DFT results

crystal	space group	system	method	remark	density of states within about 0.2 eV of the Fermi level [states/eV per atom]
Fe₂PAsSe₆	Cm	-	optB88-vdW	-	0.686
CaHgSb (10-10) surface	P-62m	slab thickness = 13.8 Å	PBE+D3	doubtful	0.273